{"formula": "a-In-Ga-O (cation ratio In:Ga = 2:1)", "case": "metal atom (of those within 4 Å) whose 1s level changes most at an O vacancy (charge +2)", "xc": "r2SCAN", "remark": "such values missed their lab check; a learned potential made the glass; some sites aren't minima in HSE06; some sites include a lasting rearrangement of the glass", "mean absolute ⁷¹Ga quadrupolar coupling constant C_Q over 4 sites where that atom is Ga [MHz]": 19.4, "lowest absolute value of e²qQ/h (C_Q) for ⁷¹Ga among 4 such sites occupied by gallium [MHz]": 9.0, "⁷¹Ga nuclear quadrupole coupling constant C_Q (largest absolute value, 4 sites with Ga in that position) [MHz]": 30.8, "SD (1σ) of absolute ⁷¹Ga C_Q values (4 Ga sites) [MHz]": 11.0}
{"formula": "adsorbate-free Mo (110) facet", "case": "Cu atom (in C10H14CuO4; bonded to O and C, and to 3 Mo of the surface) of the adsorbed product of the step Cu(acac)2 → Cu(acac)* + acac*, coverage 0.89 per nm²", "xc": "RPBE ΔSCF on r2SCAN+rVV10 geometries", "remark": "not checked against measurements; the product may have lower forms; less sure for a transition metal in a compound", "core-level Cu 2p3/2 binding-energy shift (relative to Cu bonded to 2 O and 2 C in gaseous Cu(hfac)(vtms), after adding the adsorbate-free surface's work function) [eV]": -2.42}
{"formula": "ferroelectric orthorhombic zirconia", "case": "palladium incorporated on the zirconium sublattice (PdZr)", "xc": "HSE06", "spectral width of the emission at T = 300 K (e⁻ capture, initial q = -1) [eV]": 0.69}
{"formula": "bare TiN(100)", "case": "pentakis(dimethylamido)tantalum adsorbed, 1.16 nm² cell, gas at 10 Pa", "xc": "transition-state theory on r2SCAN+rVV10", "remark": "not checked against measurements; crowded by its periodic images", "base-10 logarithm of the equilibrium fractional coverage of the intact adsorbate at 250 °C, without reactions": -1.7}